Calculated properties

r2SCAN ΔSCF predicts that the O atom (of those within 4 Å) whose 1s level changes most at an O vacancy (charge +2) in amorphous InGaZnO4 of low density (5.53 g/cm³) (remark: not checked against measurements; a learned potential made the glass; without the cell's charged background, about 0.2 eV higher per unit of positive charge; some sites include a lasting rearrangement of the glass) has a ΔE_B(O 1s) relative to the O average in the defect-free film (mean of 32 sites) of 0.44 eV, an O 1s core-level binding energy shift relative to the O average in the defect-free film (minimum over 32 sites) of -0.92 eV, an O 1s binding energy minus its mean over O atoms in the defect-free film, highest of 32 sites of 1.53 eV, an average O 1s BE shift for the 5 sites with 2 In and 1 Ga nearest neighbors (vs. the O mean in the defect-free film) of 0.12 eV, an O 1s ⟨ΔE_b⟩ over the 3 sites with bonds to 2 In, 1 Ga and 1 Zn (zero at the mean O binding energy of the film without defects) of 0.65 eV and an O 1s ⟨ΔE_b⟩ over the 4 sites with bonds to 1 In, 1 Ga and 1 Zn (zero at the mean O binding energy of the film without defects) of 0.29 eV.